{"compound": "Nb-doped WS2 (10^20.7 cm⁻³) grown at 1100 °C with an anion share of 1", "method": "r²SCAN", "remark": "an upper limit", "compensating charge density (log10 of the value in cm⁻³)": 12}